Simulation summary

At the DFT (PBEsol) level, Gd2Au2Sn (P4/mbm) shows a volume of 23 Å³/atom.
At the r2SCAN meta-GGA level, YAgS2(11-20) surface (P3m1) (4.0 Å thick) shows a surface energy of 0.6 J/m2.
According to r2SCAN+SOC, the (001) surface of AgZn4 (C2/m) (11.0 Å film) has a work function of 4.2 eV.
According to r2SCAN+D3(BJ), a neutral cesium vacancy in CsNa2SbSe4 (I-42m) (supercell size: 32 atoms, reference: pure elements) has a formation energy of 4.5 eV.